Simulation summary

Crystal	Symmetry	Case	Functional	Result
K2PbSiTe4	C2/m	(0 1 0) facet, 6.3 Å thick film	PBE	ionization energy 3.51 eV
ordered In0.5Ga0.5Se	R3m	2D form, 4 ML	PBE0@PBE	calculated E_g 1.85 eV